DFT results

GaInPt (F-43m) was studied in r²SCAN, from the optical spectrum, where its plasma energy of the free electrons equals 8.06 eV.

MoTaSn2S4 (P-6m2) was studied in r²SCAN, from the optical spectrum, where its plasma energy of the free electrons equals 4.75 eV.

Sn2Pd2Ba (P4/nmm) was studied in r²SCAN, from the optical spectrum, where its plasma energy of the free electrons equals 4.39 eV.

Au7Rb3 (Cmmm) was studied in r²SCAN, from the optical spectrum, where its plasma energy of the free electrons equals 3.40 eV.